DFT results

When SrCa<sub>2</sub>F<sub>6</sub> (I4/mmm, no. 139) ((001) plane strained biaxially by -2%) is calculated with r2SCAN+D3(BJ), the hole conductivity effective mass (directional harmonic mean) is 2.044 m_e, the strain-induced change in total energy is 6.300 meV/atom and the average in-plane normal stress (+ tensile, − compressive) is -3.645 GPa. Measurements on CaTiSiO5 (C2/c) find a density of 3.5 g/cm³ (titanite). We ran GGA-PBEsol on sphene (CaTiSiO<sub>5</sub>) (C2/c, no. 15) and found that its lattice parameter a is 6.576 angstrom, its lattice parameter b is 8.701 angstrom, its lattice constant c is 7.051 angstrom, its ρ is 3.528 g/cm3, its average nearest-neighbor distance ⟨d<sub>NN</sub>⟩ is 1.780 angstrom and its conventional unit cell angle β is 113.8 degrees.